{"formula": "NH2NH(a) → NH2(a) + NH(a) on the molybdenum (111) surface", "xc": "optB88-vdW//rev-vdW-DF2", "remark": "the same calculation in rev-vdW-DF2 missed its lab check", "forward activation barrier from the adsorbed reactant [eV]": 0.31}
{"formula": "surface reaction CH4(a) → CH3(a) + H(a) on Rh(111) at a pre-existing CH3 coverage of 6.0 nm⁻²", "case": "simulation cell of 1.01 nm² in the surface plane", "xc": "RPBE//rev-vdW-DF2", "remark": "the search may have missed a lower arrangement of the layer; the reactant is unbound in this method, so this means little", "forward activation barrier from the adsorbed reactant [eV]": 0.89}
{"formula": "CH3NH(a) → CH3(a) + NH(a) on the ruthenium (0001) surface", "xc": "optB88-vdW//rev-vdW-DF2", "remark": "the same calculation in rev-vdW-DF2 missed its lab check", "forward activation barrier from the adsorbed reactant [eV]": 1.31}